Computed values

compound & theory & E_f [eV per atom] \\
\hline
MoSi2-type OsAl2 & DFT (r2SCAN) & -0.6 \\
CsCl-type LaAg & DFT-PBE & -0.3 \\